Computed values

At the PBEsol level, polar orthorhombic (Pca21) HfO2 with N on 1.56% of the anion sites and F on 1.56% of the anion sites (stress-free Hf32O62NF cell, monodomain, 1 = long axis, 3 = polarization direction with fluorite as the nonpolar reference) (remark: not checked against measurements) shows an elastic stiffness coefficient c44 (Voigt notation) of 90 GPa, an elastic stiffness coefficient c55 (Voigt notation) of 91 GPa and an elastic stiffness coefficient c66 (Voigt notation) of 131 GPa.
At the r2SCAN level, polar o-HfO2 co-doped on the cation sublattice with Al (3.12%) and Ta (3.12%) (σ = 0, Hf30AlTaO64 SQS (one configuration), monodomain, direction 1 = longest axis, direction 3 = +P defined from the fluorite structure) (remark: not checked against measurements) shows an elastic stiffness coefficient c44 (Voigt notation) of 93 GPa, an elastic stiffness coefficient c55 (Voigt notation) of 86 GPa and an elastic stiffness coefficient c66 (Voigt notation) of 128 GPa.
At the r2SCAN level, polar orthorhombic HfO2 containing Ce on 12.5% of the cation sites in a planar arrangement, adjacent cation planes normal to the b axis being filled in turn (stress-free Hf28Ce4O64 cell, monodomain, 1 = long axis, 3 = polarization direction with fluorite as the nonpolar reference) (remark: not checked against measurements) shows an elastic stiffness coefficient c44 (Voigt notation) of 87 GPa, an elastic stiffness coefficient c55 (Voigt notation) of 82 GPa and an elastic stiffness coefficient c66 (Voigt notation) of 118 GPa.
At the LDA level, polar o-phase ZrO2:Ce (12.5% of cations) with the Ce atoms clustered on neighbouring sites (stress-free Zr28Ce4O64 cell, monodomain, 1 = long axis, 3 = polarization direction with fluorite as the nonpolar reference) (remark: not checked against measurements) shows an elastic stiffness coefficient c44 (Voigt notation) of 80 GPa, an elastic stiffness coefficient c55 (Voigt notation) of 81 GPa and an elastic stiffness coefficient c66 (Voigt notation) of 114 GPa.
At the r2SCAN level, germanium-doped ZrO2 in the polar Pca2_1 phase, Ge on 6.25% of cation sites (one Zr30Ge2O64 quasi-random supercell as a single-domain (111) film, equibiaxial strain of +2%, Voigt axes set with 1 on the long axis and 3 on the polarization vector counted from the fluorite structure) (remark: not checked against measurements; the polar phase is strongly distorted) shows an elastic stiffness coefficient c44 (Voigt notation) of 69 GPa, an elastic stiffness coefficient c55 (Voigt notation) of 2 GPa and an elastic stiffness coefficient c66 (Voigt notation) of 64 GPa.
According to r2SCAN+rVV10, Pca2₁ Hf0.75Zr0.25O2 with an uncompensated oxygen-vacancy concentration of 4.69% of the O sublattice (σ = 0, Hf24Zr8O61 SQS (one configuration), monodomain, direction 1 = longest axis, direction 3 = +P defined from the fluorite structure) (remark: not checked against measurements) has an elastic stiffness coefficient c44 (Voigt notation) of 92 GPa, an elastic stiffness coefficient c55 (Voigt notation) of 92 GPa and an elastic stiffness coefficient c66 (Voigt notation) of 132 GPa.
According to r2SCAN+rVV10, polar orthorhombic (Pca21) HfO2 with Dy on 18.8% of the cation sites and compensating vacancies on 4.69% of the O sites (σ = 0, Hf26Dy6O61 SQS (one configuration), monodomain, direction 1 = longest axis, direction 3 = +P defined from the fluorite structure) (remark: not checked against measurements; the polar phase is strongly distorted) has an elastic stiffness coefficient c44 (Voigt notation) of 77 GPa, an elastic stiffness coefficient c55 (Voigt notation) of 65 GPa and an elastic stiffness coefficient c66 (Voigt notation) of 84 GPa.
At the r2SCAN level, tin-doped ZrO2 in the polar Pca2_1 phase, Sn on 12.5% of cation sites (σ = 0, Zr28Sn4O64 SQS (one configuration), monodomain, direction 1 = longest axis, direction 3 = +P defined from the fluorite structure) (remark: not checked against measurements) shows an elastic stiffness coefficient c44 (Voigt notation) of 83 GPa, an elastic stiffness coefficient c55 (Voigt notation) of 62 GPa and an elastic stiffness coefficient c66 (Voigt notation) of 109 GPa.
At the PBEsol level, polar o-ZrO2 co-doped on the cation sublattice with Lu (3.12%) and Nb (3.12%) (σ = 0, Zr30LuNbO64 SQS (one configuration), monodomain, direction 1 = longest axis, direction 3 = +P defined from the fluorite structure) (remark: not checked against measurements) shows an elastic stiffness coefficient c44 (Voigt notation) of 81 GPa, an elastic stiffness coefficient c55 (Voigt notation) of 83 GPa and an elastic stiffness coefficient c66 (Voigt notation) of 119 GPa.
According to r2SCAN+rVV10, orthorhombic Pca2₁ Hf0.5Zr0.5O2 (one Hf16Zr16O64 quasi-random supercell as a single-domain (001) film, equibiaxial strain of 0%, Voigt axes set with 1 on the long axis and 3 on the polarization vector counted from the fluorite structure) (remark: not checked against measurements) has an elastic stiffness coefficient c44 (Voigt notation) of 93 GPa, an elastic stiffness coefficient c55 (Voigt notation) of 95 GPa and an elastic stiffness coefficient c66 (Voigt notation) of 135 GPa.
At the r2SCAN+rVV10 level, polar orthorhombic (Pca21) ZrO2 with Ga on 3.12% of the cation sites and F on 1.56% of the anion sites (stress-free, one quasi-random Zr31GaO63F cell, single domain, axis 1 the long one and 3 along the polarization as counted from fluorite) (remark: not checked against measurements) shows an elastic stiffness coefficient c44 (Voigt notation) of 82 GPa, an elastic stiffness coefficient c55 (Voigt notation) of 82 GPa and an elastic stiffness coefficient c66 (Voigt notation) of 119 GPa.
According to LDA, polar orthorhombic (Pca21) HfO2 ((111) film at +3% biaxial strain, single domain, axis 1 the long one and 3 along the polarization as counted from fluorite) (remark: not checked against measurements) has an elastic stiffness coefficient c44 (Voigt notation) of 85 GPa, an elastic stiffness coefficient c55 (Voigt notation) of 68 GPa and an elastic stiffness coefficient c66 (Voigt notation) of 114 GPa.
At the r2SCAN+rVV10 level, polar orthorhombic (Pca21) ZrO2 with Ba on 6.25% of the cation sites and compensating vacancies on 3.12% of the O sites ((111) film at +2% biaxial strain, one quasi-random Zr30Ba2O62 cell, single domain, axis 1 the long one and 3 along the polarization as counted from fluorite) (remark: not checked against measurements; the polar phase is strongly distorted) shows an elastic stiffness coefficient c44 (Voigt notation) of 70 GPa, an elastic stiffness coefficient c55 (Voigt notation) of 28 GPa and an elastic stiffness coefficient c66 (Voigt notation) of 45 GPa.
According to r2SCAN+rVV10, polar orthorhombic (Pca21) Hf0.5Zr0.5O2 with Ca on 6.25% of the cation sites and compensating vacancies on 3.12% of the O sites ((001) film at -2% biaxial strain, one quasi-random Hf15Zr15Ca2O62 cell, single domain, axis 1 the long one and 3 along the polarization as counted from fluorite) (remark: not checked against measurements) has an elastic stiffness coefficient c44 (Voigt notation) of 87 GPa, an elastic stiffness coefficient c55 (Voigt notation) of 84 GPa and an elastic stiffness coefficient c66 (Voigt notation) of 121 GPa.
At the r2SCAN+rVV10 level, polar orthorhombic (Pca21) ZrO2 with Cr on 12.5% of the cation sites and compensating vacancies on 3.12% of the O sites (σ = 0, Zr28Cr4O62 SQS (one configuration), monodomain, direction 1 = longest axis, direction 3 = +P defined from the fluorite structure) (remark: not checked against measurements) shows an elastic stiffness coefficient c44 (Voigt notation) of 73 GPa, an elastic stiffness coefficient c55 (Voigt notation) of 67 GPa and an elastic stiffness coefficient c66 (Voigt notation) of 95 GPa.
At the LDA level, Pca21-phase HfO2 doped with 12.5% Gd and 6.25% Ge (cation-site basis) and containing 3.12% compensating O vacancies (O-site basis) (σ = 0, Hf26Gd4Ge2O62 SQS (one configuration), monodomain, direction 1 = longest axis, direction 3 = +P defined from the fluorite structure) (remark: not checked against measurements) shows an elastic stiffness coefficient c44 (Voigt notation) of 65 GPa, an elastic stiffness coefficient c55 (Voigt notation) of 45 GPa and an elastic stiffness coefficient c66 (Voigt notation) of 96 GPa.